Computed values

At the one-shot HSE06 on r2SCAN+rVV10 orbitals and geometries level, a free-standing wurtzite (P6_3mc) GaN(0001) slab with 7 cation layers (2 × 2, OH⁻ and H⁺ adsorbed on the positive and negative faces respectively, 3 of each per cell, 1 Sc for Ga per 35 Å² cell in the outermost cation layer on the negative side) (remark: not checked against measurements) shows a solution energy (taking up rock-salt ScN and giving off wurtzite GaN) of 1.218 eV per Sc.

According to HSE06-D3(BJ)//r2SCAN+rVV10, the etch step (*N)2(*NH)SiF + HF(g) + H2O(g) → (*N)2SiF2···*NH2 + H2O(g) (HF adding across the Si-N back bond (to *NH), with H2O as the proton's relay; biaxially strained by +4%) on β-Si3N4(0001) with a mixed termination of 6.0 NH2 nm⁻² and 6.0 NH nm⁻² (1.62 nm² surface cell) (remark: not checked against measurements) has a co-adsorption energy of the two reactant molecules (negative if bound) of -1.30 eV.

At the r2SCAN meta-GGA level, an O atom (bonded to 1 Ga and 3 Zn; 3.02 Å from the defect) at interstitial H (charge +1; as a hydroxyl; nearest metals Zn at 2.4 Å, Zn at 2.5 Å, Zn at 2.5 Å, Zn at 2.6 Å and Zn at 2.8 Å) in amorphous gallium-zinc oxide (1:5 Ga:Zn) (remark: such values missed their lab check; a learned potential made the glass; includes a lasting rearrangement of the glass; the sign means little, as η is near 1) shows a ¹⁷O quadrupole coupling constant (C_Q) of -2.61 MHz and a quadrupolar asymmetry of 0.90.

According to DD-r2SCAN, an indium vacancy complexed with a molybdenum substitutional on indium (V_{In}–Mo_{In}) in cubic In2O3 (on In bonded to 6 O at 2.19 Å on average and In bonded to 6 O at 2.19 Å on average, magnetization 1 μB per cell at charge +3 and 0 μB per cell at charge +2) (remark: one charge is never the lowest (negative U)) has an ε(+2/+3) − Ev of 1.88 eV and an Ec − ε(+2/+3) of 1.64 eV.

At the rev-vdW-DF2 level, the band of the bend of OH bonded to Ga and Mo (the higher in wavenumber of 2 such; one mode per cell) at the reacting site after the step O-H* + MoO2Cl2 → O-MoO2Cl* + HCl on amorphous InGaZnO4 with 6.9 OH per nm² (1.2 nm² cell) (remark: such values missed their lab check in r2SCAN+rVV10; one small patch, and a learned potential made the glass; the product may have lower forms) shows an ω_harm of 871 1/cm.

According to HSE06 on r2SCAN geometries, an O atom (bonded to 3 In and 1 Zn; 3.86 Å from the defect) at interstitial H (charge +1; as a hydroxyl; nearest metals Zn at 2.5 Å, In at 2.6 Å, In at 2.6 Å, In at 3.0 Å and Zn at 3.2 Å) in amorphous indium-zinc oxide (5:1 In:Zn) (remark: such values missed their lab check; a learned potential made the glass) has a ¹⁷O quadrupole coupling constant (C_Q) of -3.72 MHz.

At the ωB97M-V/SMD//B3LYP-D4 with no outer waters level, [Ag(C2H2N3)2]⁻(aq) (linear, singlet, ligand bound by 2 ring N; ligand, in any protonation state: 1,2,4-triazole) shows an Ag IAO atomic charge of 0.62 e and a mean intrinsic atomic orbital charge per 1,2,4-triazole ligand of -0.81 e.

According to PBEsol ΔSCF on r2SCAN+rVV10 geometries, a surface Ti atom (bonded to 8 Si, and to Cl and Sn of the adsorbate; level with the adsorbate-free surface's top heavy atom; one of 2 alike) beside reacted SnCl4 (split into Cl2Sn (on Si and Ti) and 2 × Cl (on Ti)) on clean C54-TiSi2(001) slab (coverage = 0.64/nm2) (remark: its lab check passed, but had no case like this; the thin slab distorts; the surface is metastable, as it has a lower form; its calibration, in a metal, may not carry over; other products may be lower) has an EB(Ti 2p3/2) (EF = 0, calibrated to one experimental line) of 454.10 eV.

According to RPBE, a single Mn adatom on clean NiAl(110) (remark: the same calculation in r2SCAN+rVV10 missed its lab check on metal adatoms) has an adatom adsorption energy, E_ads = E(slab+atom) − E(slab) − E(atom) of -2.318 eV.

According to HSE06 hybrid DFT, Cr on Al's site in wurtzite AlN in P63mc (charge -2, spin 5/2, about C3v symmetry, nucleus: N with 4 Al at 1.88 to 1.90 Å, 3.22 Å from the atom with the most spin) has a spin-up minus spin-down p occupation in the atom's PAW sphere of 0.008 electrons.

At the r2SCAN+rVV10 level, wurtzite GaN alloyed with Sr and Ge at 12.5% and 12.5% of the cation sites, respectively (zero stress, single Ga36Sr6Ge6N48 SQS, homogeneous polarization switching via the nonpolar h-BN-like phase) shows a transition-state volume per cation of 24.31 Å³, an axial ratio c/a at the transition state of 1.394 and a calculated band gap (at the transition state) of 1.08 eV.

According to transition-state theory on r2SCAN+rVV10, the reaction Si-O + H2S → Si-SH + H-O of one molecule with one Si-O bond in H-free a-SiO_xC_y with 9 at.% C (cell composition Si42C10O64) (for one 1.68 Å Si–O bond selected for low transition-state energy, attacked Si coordinated by 3 O and 1 C, leaving O by 2 Si, Si–O–Si angle 125°) (remark: not checked against measurements; the glass is a bond-switching model; may be several orders of magnitude too high; no tunnelling or back reaction) has a log10(k/s⁻¹) at 25 °C, with the molecule already next to the bond of -3.8 and a common logarithm of the rate per bond in s⁻¹ at sorption equilibrium with 1 bar of gas at 25 °C of -3.8.

According to r2SCAN+rVV10 on rescaled rev-vdW-DF2 geometries, Sc in place of one Al atom in the top plane of the Al/Rh-terminated RhAl(110) surface (remark: the same calculation in rev-vdW-DF2 missed its lab check on pure metals) has a formation energy of substitutional Sc on the Al site (referenced to the elemental solids) of -0.33 eV and an E_seg (vs. equivalent site 4.3 Å deep, negative when this site is preferred) of -0.56 eV.

At the TASK on r2SCAN geometries level, MgZnO2, Pmc2₁ phase, with 12.5% of Mg replaced by Sn (2.6 × 10^21 cm^-3) (ordered alloy, neutral dopants in a periodic supercell, undoped r2SCAN lattice parameters, without SOC) (remark: not checked against measurements; the host is distorted throughout the cell; one dopant per cell can't show mixed charge states) shows a number of free charge carriers in the host bands per impurity atom of 0.00.

At the r2SCAN with semicore states level, an O atom (bonded to 2 In and 1 Ga at 1.81 to 2.11 Å) (the higher in coupling of 2 such) in amorphous mixed oxide of indium, gallium and zinc in the atomic proportions 10:1:1 (quenched, defect-free, sample ID 5) (remark: such values missed their lab check; a learned potential made the glass) shows a ¹⁷O quadrupole coupling constant (C_Q) of 5.04 MHz.

At the r2SCAN meta-GGA level, the nitrogen self-interstitial complexed with a tin substitutional on gallium (N_{i}–Sn_{Ga}) in wurtzite GaN (lowest formation energy configuration for each q) (remark: not checked against measurements) shows a lowest eigenvalue of the elastic dipole tensor in charge state 0 (positive for lattice expansion) of 13.5 eV, an intermediate eigenvalue of the elastic dipole tensor in charge state 0 (positive for lattice expansion) of 22.8 eV and an elastic dipole tensor, max. principal value (q = 0, > 0 for expansion) of 23.9 eV.